Calculated properties

crystal	case	theory	remark	result
amorphous In-Ga-Zn oxide (In:Ga:Zn = 2:2:1)	O atom (bonded to 1 In and 2 Ga; 2.55 Å from the defect) at interstitial H (charge -1; as H on metal; nearest metals Ga at 1.8 Å, Zn at 1.9 Å, In at 2.0 Å, Ga at 3.3 Å and Zn at 3.7 Å)	r2SCAN	such values missed their lab check; a learned potential made the glass; usually not the lowest form at this charge	¹⁷O C_Q 3.64 MHz; electric field gradient asymmetry parameter 0.78
amorphous In-Ga-Zn oxide (In:Ga:Zn = 1:3:2)	O atom (bonded to 1 In, 2 Ga and 1 Zn at 1.91 to 2.20 Å), defect-free, quenched sample 5	r²SCAN with semicore states	such values missed their lab check; a learned potential made the glass	¹⁷O C_Q 2.46 MHz